Calculated properties

## rocksalt silver chloride [#225], +3.38% [110]/[001] shear strain
DFT (PBE) results
⟨d_NN⟩: 2.805 Å
minimum first-shell distance around Cl: 2.805 Å
maximum first-shell bond length around chlorine: 2.805 Å